Calculated properties

DFT-PBEsol predicts that trigonal KZnCoH6 (P312, No. 149) (10 GPa) has an average volume per atom of 9 A^3/atom.